With r²SCAN, we obtain for Hf0.5Zr0.5O2 (polar orthorhombic, No. 29) doped with Sr and Nb on 6.25% and 12.5% of the cation sites respectively (no applied stress, random alloy modelled by one Hf13Zr13Nb4Sr2O64 SQS, single-domain, axis convention: 1 the longest axis, 3 parallel to P on the fluorite-referenced branch) (remark: not checked against measurements) a C11 of 284 GPa, a C22 of 358 GPa, a C33 of 375 GPa, a C23 of 125 GPa, a C13 of 89 GPa and a C12 of 108 GPa.
With HSE, we obtain for interstitial O in amorphous In-Ga-Zn oxide (In:Ga:Zn = 4:1:1) (mean over sites, Fermi level at the conduction band minimum, against ½O2) (remark: a learned potential made the glass; not checked against measurements, and a related check on crystals missed) an E_f (q = -2) of -0.74 eV.
Calculations on a defect pair of Sr at the Zr position and N at the O position in monoclinic zirconium(IV) oxide (charge +3, at a 3-fold site of O, C1 symmetry, local vibrational mode: the highest of 2) with RPBE at r2SCAN's lattice (remark: its lab check passed, but had no case like this) yield an ω_harm of 1208 cm^-1.
With harmonic transition-state theory on r2SCAN+rVV10//rev-vdW-DF2, we obtain for the elementary reaction CCHCHCHC* → CHCHC* + CHC* on the Sc–Si termination of ScSi(010) (indices for a cell with c < a < b) (remark: the same calculation in rev-vdW-DF2 missed its lab check on barriers; a much lower path may exist) a decadic logarithm of the forward rate coefficient in s⁻¹ at 200 °C of -4.3, a decadic logarithm of the forward rate coefficient in s⁻¹ at 300 °C of -1.2, a decadic logarithm of the forward rate coefficient in s⁻¹ at 400 °C of 1.0 and a log10 of the reverse rate coefficient in s⁻¹ per surface site at 300 °C, for unit coverages of the reacting species of 1.3.
Calculations on the reaction dmap* → CH3N(CH3)CH2C(CH3)O* + H* on Al/Cu-terminated θ-CuAl2(101) (dmap: 1-dimethylamino-2-propoxide) with harmonic transition-state theory on optB88-vdW//rev-vdW-DF2 (remark: the same calculation in rev-vdW-DF2 missed its lab check on barriers; the barrier may be too low, as DFT didn't follow the whole path) yield a decadic logarithm of the forward rate coefficient in s⁻¹ at 200 °C of -3.2, a decadic logarithm of the forward rate coefficient in s⁻¹ at 300 °C of -0.3, a decadic logarithm of the forward rate coefficient in s⁻¹ at 400 °C of 1.7 and a log10 of the reverse rate coefficient in s⁻¹ per surface site at 300 °C, for unit coverages of the reacting species of 5.7.
With r2SCAN-D4/SMD//B3LYP-D4, we obtain for the aqueous oxidation of the Si-Sb bond of SiH2(OH)-SbH2 (a cluster model of antimony-doped silicon) by H2O2 with F⁻ (3 further explicit waters, etchant at 1 mol/L, its parts already together, multistep oxidation) (remark: this method missed its lab check; the vibrations don't confirm a saddle) a G_rel(TS2) at 25 °C (Si–Sb bond rupture, isolated reactants = 0) of 56.6 kJ/mol.
With rev-vdW-DF2, we obtain for monolayer CdCl2 on monolayer HfSe2 (parallel, AbC AbC stacking) (bottom-up stacking notation, uppercase anions, strained into a commensurate 1×1 cell) (remark: not checked against measurements) an out-of-plane potential difference (top minus bottom, in vacuum) of 55.4 mV, an interlayer shear phonon frequency with the layers treated as rigid of 15.2 cm^-1 and an out-of-plane rigid-layer mode frequency of 29.3 cm^-1.
Calculations on gaseous GaH2(NHtBu) (name: (tert-butylamido)dihydridogallium) with binary-encounter-Bethe (BEB) theory on Hartree-Fock orbitals with an ωB97M-V threshold (remark: this method missed its lab check) yield a total electron ionization (EI) cross-section maximum of 16.5 Å².
Calculations on a defect pair of W at the Hf position and Ba at the Hf position in monoclinic hafnium(IV) oxide [P21/c, No. 14] (charge -1, spin 1/2, about C1 symmetry, nucleus: O with 1 W at 1.92 Å and 2 Hf at 2.09 to 2.19 Å, 1.92 Å from the atom with the most spin) with DD-PBE0 on HSE06 geometries yield a ¹⁷O Fermi contact term of -3.28 MHz, an anisotropic ¹⁷O hyperfine coupling constant b (A∥ = a + 2b) of -9.47 MHz, a ¹⁷O quadrupolar coupling constant C_Q of -2.11 MHz and a ∫(ρ↑ − ρ↓) dV over the atom's Voronoi cell of 0.064 electrons.
Calculations on a gain peak (mostly the C-O stretch of CO bonded to Ni) in the infrared difference spectrum (after less before, reacting groups only, field normal to the surface, 20 cm-1 line width) of the step Ni(CO)4 → Ni(CO)3* + CO* on uncovered (0001) face of ruthenium (slab model with a cell area of 1.0 nm²) with r2SCAN+rVV10 (remark: not checked against measurements; the product may have lower forms) yield an IR intensity gained per cell (single-line equivalent at equal height) of 350 km/mol.
Calculations on the gas-phase dissociative ionization e⁻ + Ru(allyl)(CO)2 → Ru(allyl)(CO) + CO⁺ + 2 e⁻ with CCSD(T)//ωB97X-D3(BJ) (remark: not checked against measurements) yield a thermodynamic threshold (T = 0 K) of 16.01 eV.
With RPBE on rescaled PBEsol geometries, we obtain for the ledge along [010] on the (100)-oriented surface of cubic Pt (platinum) [Fm-3m, No. 225] (no reconstruction, monolayer-high, from the (401) vicinal surface with 7.8 Å wide terraces) (remark: the same calculation in r2SCAN+rVV10 missed its lab check) an E_step per period along the step of 142 meV and a step formation energy β per unit length of 35.6 meV/Å.
Calculations on a Zn atom (bonded to 5 O; 3.81 Å from the defect) at an O vacancy (charge 0; the missing O was bonded to 1 In, 1 Ga and 1 Zn; nearest metals Ga at 1.7 Å, Zn at 1.7 Å, In at 2.2 Å, In at 3.0 Å and Zn at 3.3 Å) in amorphous indium gallium zinc oxide with an atomic ratio of In:Ga:Zn = 2:1:3 with r²SCAN (remark: not checked against measurements; a learned potential made the glass; with the core hole its sign may differ) yield an initial-state Zn 1s core-level shift (CLS) from the mean Zn binding energy in the defect-free film of -0.61 eV and an initial-state contribution to the Zn 1s binding energy shift, referenced to the same atom with no defect present of -0.03 eV.
With HSE, we obtain for Pb at the Al position in α-aluminum(III) oxide [R-3c, No. 167] (net spin moment: 0 μB for charge +1, 1 μB for charge 0) (remark: such barriers missed their lab check, and real ones can be far lower) an electron capture barrier E_b (classical, CCD, initial charge state q = +1) of 0.89 eV, a Marcus barrier height for electron trapping at the defect with charge +1 of 0.98 eV, a classical hole capture barrier at charge 0 from the configuration coordinate diagram of 1.62 eV and a Marcus-theory energy barrier to hole capture, initial charge 0 of 1.14 eV.
Calculations on Al on Hf's site next to W on Hf's site in HfZrO4 [Pc] (polar orthorhombic phase, Hf and Zr in alternate (001) planes, charge -2, spin 3/2, about C1 symmetry, nucleus: W with 6 O at 2.07 to 2.17 Å, part of the defect and with the most spin) with PBEsol on HSE06 geometries yield a ∫(ρ↑ − ρ↓) dV over the atom's Voronoi cell of 1.995 electrons.
Calculations on H_ad on the Si-terminated NiSi2(111) slab already carrying 8.7 Cl adatoms per nm² (periodic surface cell of 1.15 square nanometres) with RPBE//rev-vdW-DF2 (remark: the same calculation in rev-vdW-DF2 missed its lab check on clean surfaces; the surface itself rearranges) yield a formation energy relative to H2(g) of 0.06 eV and a change in E_ads with respect to the pristine surface (positive = less strongly bound) of 0.28 eV.
Calculations on the reaction Ge-Se + H2O → Ge-OH + H-Se of one molecule with one Ge-Se bond in glassy GeSe (cleavage of one 2.43 Å bond selected for a low-lying TS, attacked Ge coordinated to 2 Se and 2 Ge, departing Se to 2 Ge, bond angle 94° at that Se) with PBE0-D3(BJ) on r2SCAN+rVV10 geometries (remark: the same calculation in r2SCAN+rVV10 missed its lab check on reaction energies; a learned potential made the glass) yield an energy of the product minus that of the free molecule plus the empty glass of 0.42 eV.
With r²SCAN, we obtain for an O atom (bonded to 3 Zn at 1.86 to 1.90 Å) in gallium zinc oxide (amorphous, 2 Ga per 1 Zn) (pristine, quenched model 3) (remark: such values missed their lab check; a learned potential made the glass) a ¹⁷O C_Q of 5.50 MHz and an EFG asymmetry parameter η of 0.50.
Calculations on a Zr-site vacancy in zircon (ZrSiO4) (net spin moment: 1 μB for charge -3, 0 μB for charge -4) with r²SCAN (remark: one charge is never the lowest (negative U); such values missed their lab check) yield an emission FWHM at 0 K for electron capture in charge state -3 of 0.55 eV.
Calculations on an F atom (bonded to Si of the surface) of adsorbed atomic F on α-cristobalite SiO2(101) with 4.9 Q³ silanols/nm² (adsorption density 0.61 nm⁻²) with r2SCAN on r2SCAN+rVV10 geometries (remark: at best metastable, as a reacted form is lower; a bond of the surface opens) yield a Bader atomic charge q(F) in the electronic ground state of -0.84 e, an atoms-in-molecules (AIM) charge on F with the core vacancy present and its charge counted of 0.00 e and an adsorbate's uptake of Bader electrons in response to core ionisation (overstates the charge transfer) of 0.16.
With CCSD(T) with measured sublimation enthalpies, we obtain for the reaction MoH2Cp2(g) + 14 H2(g) → Mo(s) + 10 CH4(g) a ΔH_rxn(298 K) of -10.72 eV.
With RPBE on r2SCAN geometries, we obtain for vacancy-mediated migration of Fe in cubic RuTi [Pm-3m, No. 221] (substitutional on the Ti site, paired with V_Ti) (remark: not checked against measurements) an E_b(solute–vacancy), with E_b > 0 for attraction of -0.14 eV.
Calculations on an O atom (bonded to 3 Ga at 1.83 to 1.90 Å) in indium gallium oxide (amorphous, 1 In per 5 Ga) (pristine, quenched model 4) with r²SCAN (remark: such values missed their lab check; a learned potential made the glass) yield a ¹⁷O C_Q of 5.90 MHz and an EFG asymmetry parameter η of 0.35.
Calculations on Si on P's site in zinc-blende GaP [F-43m] (charge 0, spin 1/2, about Cs symmetry, nucleus: Ga with 1 Si at 2.36 Å and 3 P at 2.36 to 2.38 Å, 2.36 Å from the atom with the most spin) with HSE (remark: probably depends on the cell's size; sensitive to the k-mesh) yield a ∫(ρ↑ − ρ↓) dV over the atom's Voronoi cell of 0.000 electrons, a net s-electron spin within the atom's projector augmented-wave sphere of -0.003 electrons, an atomic p spin population ρ_p (PAW sphere) of -0.004 electrons and a N_d↑ − N_d↓ in the atom's PAW sphere of 0.006 electrons.
With r2SCAN+rVV10, we obtain for a bilayer of GaSe-type Ga2SSe (Se-Ga-Ga-S from the bottom) on SnS2 in AbC AbbA stacking (bottom-up stacking notation, uppercase anions, strained into a commensurate 1×1 cell) (remark: not checked against measurements) an interlayer separation measured between the facing planes of atoms of 3.185 Å, an out-of-plane potential difference (top minus bottom, in vacuum) of -167.8 mV, an interlayer shear phonon frequency with the layers treated as rigid of 16.1 cm^-1, an out-of-plane rigid-layer mode frequency of 28.6 cm^-1 and an interlayer charge transfer (electrons moved from the lower to the upper layer) of -1.67 ×10¹² cm⁻².
Calculations on Mo at the Ga position in β-gallium sesquioxide (charge 0, spin 3/2, on the Ga site with 6 O at a mean 2.00 Å, about Cs symmetry, nucleus: Ga with 4 O at 1.82 to 1.86 Å, 3.37 Å from the atom with the most spin, mean of 2 alike) with PBEsol on HSE06 geometries (remark: the isotropic part lacks core polarization) yield a ⁶⁹Ga isotropic hyperfine coupling of 32.0 MHz and a dipolar hyperfine coupling T(⁶⁹Ga) (A∥ = A_iso + 2T) of 0.95 MHz.
Calculations on Cr at the Si position in sinoite (disilicon dinitride oxide) (charge -2, spin 2, about C1 symmetry, nucleus: Si with 1 O at 1.63 Å and 3 N at 1.64 to 1.74 Å, 3.04 Å from the atom with the most spin) with HSE (remark: the isotropic part lacks core polarization) yield an A_iso(²⁹Si) of -8.28 MHz and an anisotropic ²⁹Si hyperfine constant b (A∥ = a + 2b) of -0.61 MHz.
Calculations on interstitial N in ZnO (zinc monoxide) (charge 0, spin 1/2, about Cs symmetry, nucleus: O with 4 Zn at 1.96 to 1.97 Å, 3.21 Å from the atom with the most spin, mean of 2 alike) with DD-PBE0 on HSE06 geometries yield a ¹⁷O Fermi contact term of -2.33 MHz, an anisotropic ¹⁷O hyperfine coupling constant b (A∥ = a + 2b) of -0.92 MHz and a ∫(ρ↑ − ρ↓) dV over the atom's Voronoi cell of 0.004 electrons.
With r²SCAN, we obtain for Ga:CdS in the wurtzite (P6₃mc) structure at [Ga] = 2.8×10²⁰ cm⁻³, i.e. 1.39% of the Cd sites (without spin-orbit coupling, r2SCAN+rVV10 cell size and shape kept as before doping, periodically spaced neutral dopants) (remark: the same calculation in HSE06 missed its lab check) a computed doped-minus-undoped band gap difference using the host-like band edges of -0.032 eV.
Calculations on Cr at the Ga position in GaSb (gallium(III) antimonide) (net spin moment: 3 μB for charge 0, 4 μB for charge -1) with HISS (remark: may be a broken-symmetry spin state; such values missed their lab check) yield an effective mode energy in charge state 0, one-dimensional 0/-1 configuration coordinate of 8 meV, a Franck–Condon energy E_FC in final charge state -1, from the ground-state geometry of initial charge state 0 of 0.10 eV, a Huang–Rhys factor in charge state -1, starting from the geometry of charge state 0 of 11, an effective mode energy in charge state -1, one-dimensional 0/-1 configuration coordinate of 8 meV and an emission FWHM at 0 K for electron capture in charge state 0 of 0.07 eV.
With PBE0-D3(BJ)//ωB97X-D3(BJ), we obtain for the reactant complex of the gas-phase ligand exchange TaH3F2 + BH3 → TaH4F + BH2F (singlet) (remark: not checked against measurements) an enthalpy relative to the separated reactants at 298 K of -199.5 kJ/mol.
With optB88-vdW//rev-vdW-DF2, we obtain for the reaction H2O* + O* → 2 OH* on Al/Rh-terminated RhAl(110) precovered with 6.9 Al(CH3) per nm² (periodic surface cell of 1.01 square nanometres) (remark: the same calculation in rev-vdW-DF2 missed its lab check on clean surfaces' barriers; the surface itself rearranges; the layer rearranges into a higher form than its reference, and a lower one may exist; an adsorbed state may be short-lived) a reverse activation energy relative to the separately adsorbed products of 1.27 eV.